Simulation summary

Calculations on TaSbO₄ in Pc with DFT-r2SCAN yield a Sb quadrupolar coupling constant CQ (absolute value) of 344 MHz and a position of the highest-frequency peak in the antimony NQR spectrum of 103 MHz.

Calculations on GaSbO4 in Cmmm with DFT-r2SCAN yield a Sb quadrupolar coupling constant CQ (absolute value) of 129 MHz and a position of the highest-frequency peak in the antimony NQR spectrum of 34.7 MHz.

With DFT-r2SCAN, we obtain for Ni₄TiZrHfAs₄ in Pm a Zr quadrupolar coupling constant CQ (absolute value) of 25.5 MHz, a position of the highest-frequency peak in the zirconium NQR spectrum of 6.77 MHz, an electric field gradient Vzz at Ti of -1.92 ×10²¹ V/m², an electric field gradient asymmetry η at the titanium nucleus of 0.86, a Ti quadrupolar coupling constant CQ (absolute value) of 11.4 MHz and a position of the highest-frequency peak in the titanium NQR spectrum of 2.26 MHz.

Calculations on MoSmBa₂O₆ in P-1 with r2SCAN+U yield a Mo quadrupolar coupling constant CQ (absolute value) of 3.77 MHz and a position of the highest-frequency peak in the molybdenum NQR spectrum of 1.13 MHz.

Calculations on KRuH2Cl8 in P-1 with r2SCAN+rVV10 yield a Ru quadrupolar coupling constant CQ (absolute value) of 36.1 MHz, a position of the highest-frequency peak in the ruthenium NQR spectrum of 10.1 MHz, an electric field gradient Vzz at H of 2.05 ×10²¹ V/m², an electric field gradient asymmetry η at the hydrogen nucleus of 0.02, a H quadrupolar coupling constant CQ (absolute value) of 0.142 MHz and a position of the highest-frequency peak in the hydrogen NQR spectrum of 0.107 MHz.

With DFT-r2SCAN, we obtain for Mg(HSO4)2 in P21/c a H quadrupolar coupling constant CQ (absolute value) of 0.219 MHz, a position of the highest-frequency peak in the hydrogen NQR spectrum of 0.173 MHz, an electric field gradient Vzz at S of 4.11 ×10²¹ V/m², an electric field gradient asymmetry η at the sulfur nucleus of 0.19, a S quadrupolar coupling constant CQ (absolute value) of 6.89 MHz and a position of the highest-frequency peak in the sulfur NQR spectrum of 3.46 MHz.

With r2SCAN+rVV10, we obtain for Tl₃SeI in P6₃/mmc an I quadrupolar coupling constant CQ (absolute value) of 140 MHz and a position of the highest-frequency peak in the iodine NQR spectrum of 41.9 MHz.

Calculations on HfMoAl in Pnma with DFT-r2SCAN yield a Mo quadrupolar coupling constant CQ (absolute value) of 2.29 MHz, a position of the highest-frequency peak in the molybdenum NQR spectrum of 0.680 MHz, an electric field gradient Vzz at Al of 2.18 ×10²¹ V/m², an electric field gradient asymmetry η at the aluminum nucleus of 0.68, an Al quadrupolar coupling constant CQ (absolute value) of 7.74 MHz and a position of the highest-frequency peak in the aluminum NQR spectrum of 2.16 MHz.

Calculations on YLiKF₅ in P2₁/c with DFT-r2SCAN yield a Li quadrupolar coupling constant CQ (absolute value) of 0.078 MHz, a position of the highest-frequency peak in the lithium NQR spectrum of 0.041 MHz, an electric field gradient Vzz at Y of -3.09 ×10²¹ V/m² and an electric field gradient asymmetry η at the yttrium nucleus of 0.81.

Calculations on KSr2NpCl8 in P2/m with r2SCAN+U yield a Sr quadrupolar coupling constant CQ (absolute value) of 20.7 MHz and a position of the highest-frequency peak in the strontium NQR spectrum of 3.22 MHz.

With DFT-r2SCAN, we obtain for CaAg11Zn in C2/m a Zn quadrupolar coupling constant CQ (absolute value) of 14.1 MHz and a position of the highest-frequency peak in the zinc NQR spectrum of 4.17 MHz.

With r2SCAN+U, we obtain for Ba2CuPuO6 in I4/m a Cu quadrupolar coupling constant CQ (absolute value) of 69.1 MHz and a position of the highest-frequency peak in the copper NQR spectrum of 34.5 MHz.

With DFT-r2SCAN, we obtain for LiCsSO₄ in Pnma a Li quadrupolar coupling constant CQ (absolute value) of 0.038 MHz, a position of the highest-frequency peak in the lithium NQR spectrum of 0.021 MHz, an electric field gradient Vzz at S of -0.14 ×10²¹ V/m², an electric field gradient asymmetry η at the sulfur nucleus of 0.86, a S quadrupolar coupling constant CQ (absolute value) of 0.234 MHz and a position of the highest-frequency peak in the sulfur NQR spectrum of 0.131 MHz.

Calculations on Ba₆Ge₂Br₃Cl in C2/m with r2SCAN+rVV10 yield a Cl quadrupolar coupling constant CQ (absolute value) of 4.46 MHz and a position of the highest-frequency peak in the chlorine NQR spectrum of 2.27 MHz.

Calculations on InGdI in P-3m1 with r2SCAN+rVV10 yield an In quadrupolar coupling constant CQ (absolute value) of 13.1 MHz, a position of the highest-frequency peak in the indium NQR spectrum of 2.14 MHz, an electric field gradient Vzz at I of -5.21 ×10²¹ V/m², an electric field gradient asymmetry η at the iodine nucleus of 0.02, an I quadrupolar coupling constant CQ (absolute value) of 86.7 MHz and a position of the highest-frequency peak in the iodine NQR spectrum of 26.0 MHz.

Calculations on PtInGe in P4/nmm with DFT-r2SCAN yield a Ge quadrupolar coupling constant CQ (absolute value) of 2.97 MHz and a position of the highest-frequency peak in the germanium NQR spectrum of 0.495 MHz.

With DFT-r2SCAN, we obtain for Sc₂MgF₈ in C2/m a Sc quadrupolar coupling constant CQ (absolute value) of 24.8 MHz and a position of the highest-frequency peak in the scandium NQR spectrum of 5.20 MHz.

With DFT-r2SCAN, we obtain for Ni₉Sc₂Ca in R-3m a Sc quadrupolar coupling constant CQ (absolute value) of 4.53 MHz and a position of the highest-frequency peak in the scandium NQR spectrum of 0.970 MHz.

Calculations on Co₂MnV in P4/mmm with DFT-r2SCAN yield a Mn quadrupolar coupling constant CQ (absolute value) of 17.4 MHz, a position of the highest-frequency peak in the manganese NQR spectrum of 5.21 MHz, an electric field gradient Vzz at Co of 5.53 ×10²¹ V/m², an electric field gradient asymmetry η at the cobalt nucleus of 0.49, a Co quadrupolar coupling constant CQ (absolute value) of 56.1 MHz and a position of the highest-frequency peak in the cobalt NQR spectrum of 11.7 MHz.

With DFT-r2SCAN, we obtain for Co₄UB₄ in P4₂/nmc a B quadrupolar coupling constant CQ (absolute value) of 0.740 MHz and a position of the highest-frequency peak in the boron NQR spectrum of 0.372 MHz.

Calculations on GdMn2Ge2 in I4/mmm with DFT-r2SCAN yield a Mn quadrupolar coupling constant CQ (absolute value) of 3.28 MHz, a position of the highest-frequency peak in the manganese NQR spectrum of 0.910 MHz, an electric field gradient Vzz at Ge of 9.12 ×10²¹ V/m², an electric field gradient asymmetry η at the germanium nucleus of 0.19, a Ge quadrupolar coupling constant CQ (absolute value) of 43.2 MHz and a position of the highest-frequency peak in the germanium NQR spectrum of 7.18 MHz.

With DFT-r2SCAN, we obtain for Co₄ScSb₂ in P4₂/mnm a Co quadrupolar coupling constant CQ (absolute value) of 24.5 MHz, a position of the highest-frequency peak in the cobalt NQR spectrum of 4.97 MHz, an electric field gradient Vzz at Sb of 7.99 ×10²¹ V/m², an electric field gradient asymmetry η at the antimony nucleus of 0.07, a Sb quadrupolar coupling constant CQ (absolute value) of 105 MHz and a position of the highest-frequency peak in the antimony NQR spectrum of 31.4 MHz.

Calculations on AlSc₂Ge₂ in P4/mbm with DFT-r2SCAN yield an Al quadrupolar coupling constant CQ (absolute value) of 2.42 MHz, a position of the highest-frequency peak in the aluminum NQR spectrum of 0.726 MHz, an electric field gradient Vzz at Ge of -9.28 ×10²¹ V/m², an electric field gradient asymmetry η at the germanium nucleus of 0.59, a Ge quadrupolar coupling constant CQ (absolute value) of 44.0 MHz and a position of the highest-frequency peak in the germanium NQR spectrum of 7.11 MHz.

Calculations on PdLaAsO in P4/nmm with DFT-r2SCAN yield an As quadrupolar coupling constant CQ (absolute value) of 20.5 MHz, a position of the highest-frequency peak in the arsenic NQR spectrum of 10.2 MHz, an electric field gradient Vzz at O of 0.53 ×10²¹ V/m², an electric field gradient asymmetry η at the oxygen nucleus of 0.00, an O quadrupolar coupling constant CQ (absolute value) of 0.327 MHz and a position of the highest-frequency peak in the oxygen NQR spectrum of 0.098 MHz.